Q: What does HSE06 give for a native phosphorus interstitial in CuAu-ordered InGaP$_2$?
A: The trap level E$_t$ − E$_v$ (0/+) is 1.01 eV, the trap depth E$_c$ − E$_t$ (0/+) is 0.76 eV, the trap level E$_t$ − E$_v$ (−/0) is 1.20 eV and the trap depth E$_c$ − E$_t$ (−/0) is 0.56 eV.

Q: What does HSE06 give for a gallium–tungsten defect pair (Ga$_\text{In}$–W$_\text{In}$) in bixbyite In$_2$O$_3$ (remark: shallow levels aren't counted)?
A: The lowest-energy charge state throughout the bandgap is 3 e.

Task: estimate the r2SCAN with HSE06 band edges result for a missing oxygen atom in Ge1 O14 Ti3 Y4 (space group R-3m) (site 18h at 0.13 0.87 0.44) (remark: further charges may be stable).
Answer: trap level E$_t$ − E$_v$ (0/2+) 3.53 eV and trap depth E$_c$ − E$_t$ (0/2+) 0.96 eV

Task: estimate the r2SCAN result for the O8 Si1 Sn6(11-20) surface (space group P6$_3$mc) (2 Sn termination above O).
Answer: surface energy per unit area 0.23 J m⁻²